Computed values

Crystal	Space group	Method	Magnetic moment [μB per atom]
Lu2Pd2In	P4/mbm	r²SCAN	0.00
palmierite-type Ba₃Nb₂O₈	-	r²SCAN	0.00
Ra₂HgWO₆	Fm3̄m, cubic	HSE	0.00
La4AsO4I	Cmmm	r2SCAN+rVV10	0.00
TeBr₂Cl₂	P2/c, monoclinic	r2SCAN+rVV10	0.00
VH₂BO₅	P1, triclinic	r²SCAN	0.00
Rb₂AgBiF₆	Fm3̄m, cubic	r2SCAN+rVV10	0.00
RuOsAl₂	Fm3̄m, cubic	r²SCAN	0.00
Li₂TiS₃	C2/m, monoclinic	r2SCAN+D4	0.00
BeAs₂	I4₁/amd, tetragonal	r²SCAN	0.00
FrHg2	Imma	r²SCAN	0.00
KInS₂	C2/c, monoclinic	r2SCAN+rVV10	0.00